DFT results

[AM05] Au₅Cu₃ (space group P4/mmm), (110) surface, d_slab = 4.0 Å (remark: doubtful: it includes the strain energy of another functional's geometry): surface energy = 1.6 J/m²
[HSE06] Ga₄Al₂AsSb₅ (space group C2), (100) surface, d_slab = 19.2 Å: surface energy = 0.6 J/m²
[r2SCAN] Hf₂AgZn₂ (space group P4/mbm), (101) surface, d_slab = 10.2 Å: surface energy = 2.0 J/m²
[HSE06] PtPdAgB (space group R3m), (112̄0) surface, d_slab = 7.7 Å (remark: doubtful: it includes the strain energy of another functional's geometry): surface energy = 1.4 J/m²
[r2SCAN] V₅Al (space group Cmmm), (100) surface, d_slab = 4.3 Å: surface energy = 2.5 J/m²
[PBEsol] Nb₃Ni₂ (space group I4/mmm), (110) surface, d_slab = 6.8 Å: surface energy = 2.3 J/m²
[PET-OMat-S (machine-learned potential)] La₅InSe₄ (space group I4/m), (100) surface, d_slab = 9.7 Å: surface energy = 0.7 J/m²
[PBEsol] SrLaAuSTe2 (space group Cmcm), (010) surface, 7.2 Å film: surface energy = 0.6 J/m²
[r2SCAN] CoMoAs₂ (space group P6₃/mmc), (101̄0) surface, d_slab = 5.9 Å: surface energy = 1.7 J/m²
[HSEsol] NbCoP (space group Pnma), (100) surface, d_slab = 6.1 Å (remark: doubtful: it includes the strain energy of another functional's geometry): surface energy = 3.1 J/m²
[MS-PBEl] Pt₅Ag (space group P4/mmm), (110) surface, d_slab = 5.9 Å (remark: doubtful: it includes the strain energy of another functional's geometry): surface energy = 1.9 J/m²
[rVV10] SrZrO3 (space group C2/c), (001) surface, 11.1 Å film (remark: doubtful: it includes the strain energy of another functional's geometry): surface energy = 1.1 J/m²
[PBEsol] V₃W (space group Fm3̄m), (110) surface, d_slab = 6.4 Å: surface energy = 3.0 J/m²
[PBEsol] FrYO₂ (space group P6₃/mmc), (112̄0) surface, d_slab = 3.5 Å: surface energy = 0.5 J/m²
[N12-SX] ScInAl (space group P6̄m2), (112̄0) surface, d_slab = 7.0 Å (remark: doubtful: it includes the strain energy of another functional's geometry): surface energy = 1.2 J/m²
[PBEsol] HfPd₂Au (space group P4/mmm), (110) surface, d_slab = 4.8 Å: surface energy = 1.4 J/m²